Simulation summary

| Compound | Space group | Case | Method | Remark | Result |
|---|---|---|---|---|---|
| zinc blende GaAs | F-43m, cubic | V(As)–Be(Ga), μ_tot(q = 0) = 0 μB, μ_tot(q = -1) = 1 μB, q = 0 in a metastable atomic configuration | HISS | one charge is never the lowest (negative U); such values missed their lab check | spectral width of the emission at T = 0 K (h⁺ capture, initial q = -1) 0.15 eV |
| diamond cubic Si | - | Ir(Si) center, total magnetization (μB): 1 for q = 0, 0 for q = -1 | HISS | such values missed their lab check | spectral width of the emission at T = 0 K (h⁺ capture, initial q = -1) 0.12 eV |
| 4H-SiC | P63mc, hexagonal | O(i)–C(i), total magnetization (μB): 0 for q = +2, 1 for q = +1 | DD-r2SCAN | such values missed their lab check | free-to-bound emission linewidth at 0 K (electron capture in charge state +2) 0.45 eV; spectral width of the emission at T = 0 K (h⁺ capture, initial q = +1) 0.45 eV |
| 2H-AlN | - | V(Al)–C(N), μ_tot(q = +1) = 1 μB, μ_tot(q = 0) = 0 μB, q = +1 in a metastable atomic configuration | DFT-r2SCAN | it has rearranged away from the named sites; one charge is never the lowest (negative U); the same atoms are lower as another defect; such values missed their lab check | free-to-bound emission linewidth at 0 K (electron capture in charge state +1) 0.56 eV; spectral width of the emission at T = 0 K (h⁺ capture, initial q = 0) 0.45 eV |
| HfZrO4 | Pc | W on Hf's site next to interstitial H, net spin 0 μB at charge +3 and 1 μB at charge +2 | HISS | the pair isn't bound at some charges; the host also self-traps holes; such values missed their lab check | spectral width of the emission at T = 0 K (h⁺ capture, initial q = +2) 0.54 eV |
| α-GaN | - | N(i)–Ge(Ga), total magnetization (μB): 2 for q = +2, 1 for q = +1 | HISS | the pair isn't bound at some charges; such values missed their lab check | free-to-bound emission linewidth at 0 K (electron capture in charge state +2) 0.55 eV |
| monoclinic HfO2 | P21/c, monoclinic | H(i)–Ti(Hf), μ_tot(q = +1) = 0 μB, μ_tot(q = 0) = 1 μB, q = +1 in a metastable atomic configuration | HISS | such values missed their lab check | free-to-bound emission linewidth at 0 K (electron capture in charge state +1) 0.62 eV |